Calculations on the reaction O-H* + Hf(NMe2)4 → O-Hf(NMe2)3* + HNMe2 (Hf(NMe2)4 = tetrakis(dimethylamido)hafnium) at a full inhibitor layer of butanoic acid (bound by nPrCOOH + OH* → C4H7O2* + H2O; 5.0 per nm²) on OH-terminated amorphous HfO2 (6.7 OH nm⁻²) (1.19 nm² supercell) with rev-vdW-DF2//r2SCAN+rVV10 (remark: not checked against measurements; from a constrained structure, not a true saddle; one patch of a glass that a learned potential made) yield a ΔETS (vs. separated reactants) of 5.65 eV, an energy barrier with respect to the adsorbed state of 6.27 eV and a ΔE‡ shift of the TS level by the inhibitor (inhibited − uninhibited, best site on each) of 7.32 eV.
With transition-state theory on rev-vdW-DF2//r2SCAN+rVV10, we obtain for the reaction SiH3(NSi2H6) → SiH2(NSi2H6)* + H* at a full inhibitor layer of butanethiol (bound by BuSH → C4H9S* + ½ H2; 6.1 per nm²), less one molecule per cell, on Cu (111), bare (surface cell area 1.48 nm², p = 10 Pa) (remark: not checked against measurements; assumes that the H is carried off; from a constrained structure, not a true saddle; the top may be a constrained point on the way into the layer; with estimated vibrations) a log10(net TOF / s⁻¹) at 150 °C, without competing reactions of -6.0, a log10(net TOF / s⁻¹) at 250 °C, without competing reactions of -5.3 and a log10(net TOF / s⁻¹) at 350 °C, without competing reactions of -4.7.